MgO (space group Fm-3m), Na on Mg's site next to Na on Mg's site, charge 0, spin 1, about D2h symmetry, nucleus: Mg with 6 O at 2.03 to 2.12 Å, 2.05 Å from the atom with the most spin, mean of 4 alike by r²SCAN on HSE06 geometries (remark: HSE06, which gave the structure, may spread the hole too far) => quadrupole coupling eQVzz/h of ²⁵Mg -3.27 MHz, net spin on the atom (in its Voronoi cell) -0.002 electrons